cubic Ir (#225), A-step kink (close-packed edge, square microfacet) on (111) terraces, high-index (15 13 23) surface, non-reconstructed, kink separation 12.2 Å, terraces 8.9 Å across, 6-coordinate Ir site (bond cutoff 3.25 Å); DFT-PBEsol; outward displacement from the bulk position normal to the vicinal surface -0.17 angstrom; mean signed deviation of bond lengths from their bulk values -3.4 %; occupied d-band center relative to the Fermi level -2.78 eV
hexagonal Hf (10-10) surface (#194), surface relaxed with 1×1 periodicity, 16.6 Å slab terminated at a 1.84 Å interplanar gap, Hf lying 0.88 Å inward of the highest surface atom; DFT-r2SCAN (remark: r2SCAN probably overstates the clean faces' magnetism); out-of-plane displacement Δz from the bulk site (positive outward) -0.06 angstrom; displacement parallel to the surface from the ideal bulk site 0.00 angstrom; q_Bader -0.10 e; d_min(Hf-Hf) 3.084 angstrom; on-site magnetic moment m 0.18 μ_B